Simulation summary

compound & method & remark & result \\
\hline
Cd_In in free-standing monolayer InSe & rev-vdW-DF2 & not checked against measurements & formation energy when neutral (from hcp Cd and solid In) 0.89 eV \\
an adatom of S on free-standing monolayer WS2 (2H) under 4% biaxial tension & rev-vdW-DF2 & not checked against measurements & formation energy when neutral (from α-S) 1.13 eV; formation energy when neutral (W-rich) 2.30 eV; formation energy when neutral (S-rich) 1.13 eV \\